DFT results

- amorphous InGaZnO4 quenched at 270 K/ps, O atom (bonded to 3 In and 1 Zn at 1.87 to 2.23 Å), sample 2, generated by quenching, no defect introduced: r2SCAN meta-GGA (remark: such values missed their lab check; a learned potential made the glass) ¹⁷O QCC (C_Q) 2.04 MHz, electric-field-gradient (EFG) asymmetry η 0.31